First-principles data

Crystal; Symmetry; Case; Theory; VBM depth below vacuum [eV]; lab value
MgZnSe2; P3m1; (11-20) surface, 4.1 Å film; HSE06@PBE; 6.9; -
orthorhombic KCNS; -; (010) surface plane, 16.4 Å film; r²SCAN+rVV10; 6.2; -
Al2GaP2As; P3m1; (11-20) surface plane, 3.9 Å film; SCAN; 6.0; -
InAl2PAs2; Imm2; (100) surface plane, 8.2 Å film; DFT-PBE; 5.3; -
In5P3Bi2; I-4m2; (100) surface plane, 4.4 Å film; revPBE; 4.1; -
2H-tin(IV) sulfide; -; 2D form, 3 layers; PBE+D3(BJ); 6.7; SnS2 (P-3m1): ionisation energy 6.44 eV (single crystal, 300 K, slight surface contamination, possible band bending, XPS)
rutile SnO2; P42/mnm; (001) surface, 8.0 Å film; revPBE+D3(BJ); 6.5; SnO2 (P42/mnm): ionisation energy 8.6 eV
In2Ga3P5; Cm; (010) surface plane, 4.0 Å film; DFT (r2SCAN); 5.7; -